{"formula": "reactant complex (RC) for the ligand-exchange reaction RuCl4 + SiH(CH3)3 → RuHCl3 + SiCl(CH3)3 in the gas phase", "case": "spin singlet", "xc": "ωB97X-D3(BJ)", "Ru–Cl distance (bond broken in the reaction) [Å]": 2.19, "Ru-Cl Mayer bond order (bond broken by the reaction)": 1.04, "Si–H distance (bond broken in the reaction) [Å]": 1.53, "Si-H Mayer bond order (bond broken by the reaction)": 0.54, "Ru-H bond distance (bond that forms during the reaction) [Å]": 1.73, "Mayer bond order of the Ru–H bond formed in the reaction": 0.34}
{"formula": "gas-phase insertion pathway from RuCl2(CO)3 + SiF2 to Ru(SiClF2)Cl(CO)3", "xc": "ωB97X-D3(BJ)", "r(Ru–Cl) of the reacting bond in the first reactant [Å]": 2.31, "MBO of the reacting Ru–Cl bond in reactant 1": 0.95, "Ru partial charge in the first reactant (Hirshfeld scheme) [e]": 0.39}
{"formula": "pre-reaction complex of the gas-phase ligand exchange RuCl2(CO)3 + SiH3N(CH3)2 → Ru(N(CH3)2)Cl(CO)3 + SiH3Cl", "case": "spin singlet", "xc": "ωB97X-D3(BJ)", "Ru–Cl distance (bond broken in the reaction) [Å]": 2.38, "Ru-Cl Mayer bond order (bond broken by the reaction)": 0.81, "Si–N distance (bond broken in the reaction) [Å]": 1.83, "Si-N Mayer bond order (bond broken by the reaction)": 0.82, "Ru-N bond distance (bond that forms during the reaction) [Å]": 2.20, "Mayer bond order of the Ru–N bond formed in the reaction": 0.34}
{"formula": "gas-phase reaction RuClF4 + HCl → RuCl2F3 + HF", "xc": "ωB97X-D3(BJ)", "length of the newly formed Ru–Cl bond in the first product [Å]": 2.20, "Mayer bond order of the new Ru-Cl bond in the first product": 1.15, "partial atomic charge (Hirshfeld) on Ru in product 1 [e]": 0.82, "interatomic distance R(H-F) of the newly created bond in the second product [Å]": 0.93, "BO_Mayer(H–F) of the new bond in product 2": 0.97}